Computed values

HSE06 run on wurtzite AlN (P6_3mc), pair made of Hf on the Al site and a N-site vacancy (Hf_{Al}–V_{N}), charge -1, spin 1/2, about C1 symmetry, nucleus: Al with 4 N at 1.87 to 1.90 Å, 5.28 Å from the atom with the most spin (remark: the isotropic part lacks core polarization) finished: smallest-magnitude principal component of A(²⁷Al) = 24.9 MHz, principal ²⁷Al hyperfine coupling of second-largest magnitude = 25.1 MHz, largest-magnitude principal value of the ²⁷Al hyperfine tensor = 30.8 MHz